First-principles data

a-InGaZnO4 at a low density of 5.53 g/cm³, metal atom (of those within 4 Å) whose 1s level changes most at interstitial H (charge +1) by r²SCAN ΔSCF (remark: not checked against measurements; a learned potential made the glass; without the cell's charged background, about 0.2 eV higher per unit of positive charge; some sites include a lasting rearrangement of the glass) → In 3d BE shift vs. the defect-free film's In mean (average of the 7 sites with 5 O as bonded neighbors) 0.38 eV, In 3d BE shift vs. the defect-free film's In mean (average of the 4 sites with 6 O as bonded neighbors) -0.04 eV
α-Al2O3 [R-3c], substitutional C on the O site paired with substitutional Ge on the Al site, charge -1, atom: Ge with 1 C at 1.78 Å and 5 O at 1.90 to 2.16 Å, part of the defect by r²SCAN ΔSCF (remark: such values missed their lab check) → Ge 2p XPS chemical shift vs. Ge on the Al site (q = +1) -2.28 eV, initial-state Ge 2p binding-energy shift with respect to the Ge_Al defect with charge +1 -1.93 eV, final-state contribution to the Ge 2p core-level shift relative to Ge on the Al site in charge state +1 -0.35 eV
aqueous [Ti(C4H3O5)(OH)(H2O)2], distorted octahedral, singlet, ligand bound by 1 alcohol O and 2 carboxyl O; ligand, in any protonation state: L-malate by B3LYP-D4/C-PCM with no outer waters → bond length from Ti to the ligand's alcohol O 1.825 Å, shortest Ti–O(carboxyl) bond length 1.937 angstrom, maximum bond length d(Ti–O) to the ligand's carboxyl oxygen 2.060 angstrom, r(Ti-OH) 1.799 angstrom, r_min(Ti–O_water) 2.130 angstrom, longest Ti–OH2 bond length 2.155 angstrom
unimolecular decomposition of ScOBr(g) to ScBr(g) and O(g) by B2GP-PLYP-D3(BJ)//ωB97X-D3(BJ) (remark: not checked against measurements; a ground state's spin is unsure) → bond dissociation energy at 0 K 7.25 eV
NiSi [Pnma], Si self-interstitial by RPBE + transition-state theory with r²SCAN vibrations (remark: the same calculation in r2SCAN missed its lab check on diffusion in compounds; its lowest form is Si on Ni's site plus Ni interstitial) → log10 of the defect diffusion coefficient along the b axis in cm²/s at 300 °C -11.0
Si–O bond-breaking reaction of the OH⁻ anion with the zirconium silicate cluster Si(OH)3-OZr(OH)3 in water, with 3 extra explicit water molecules and 1 M etchant, via an associative route by ωB97M-V/SMD//B3LYP-D4 (remark: this method missed its lab check; includes the metal's uptake of water; the metal may hold too few waters; forms with a further bridge, which can be much lower, were left out) → electronic energy change on forming the reactant complex from the isolated reactants -170.1 kJ mol⁻¹, electronic energy of the first transition state (Si-O bond formation) relative to the separated reactants -87.8 kJ mol⁻¹, electronic energy of INT1 (adduct) relative to the isolated reactants -98.1 kJ mol⁻¹, electronic energy change from the isolated reactants to transition state 2 (hydrogen transfer) -97.5 kJ mol⁻¹, electronic energy of the addition intermediate Int2 relative to the separated-reactant asymptote -131.2 kJ mol⁻¹, electronic energy of the third transition state (Si–O bond breaking) with respect to the separated reactants -116.1 kJ mol⁻¹
bilayer HfSe2 stacked AbC AcB with one layer rotated in plane by 180°, compressive normal stress of 2 GPa across the layers, letters run bottom to top, capital letters denote anions by rev-vdW-DF2 (remark: not checked against measurements) → valence-band maximum (VBM) vs. vacuum above the slab -5.578 eV, E_C − E_vac,top -5.165 eV
amorphous In-Ga oxide (In:Ga = 1:5), Ga atom (bonded to 4 O; 3.77 Å from the defect) at an O vacancy (charge +2; the missing O was bonded to 3 Ga; nearest metals Ga at 2.0 Å, Ga at 2.1 Å, Ga at 2.5 Å, In at 3.0 Å and Ga at 3.3 Å) by LAK on r²SCAN geometries (remark: such values missed their lab check; a learned potential made the glass) → gallium-71 quadrupolar coupling C_Q -21.4 MHz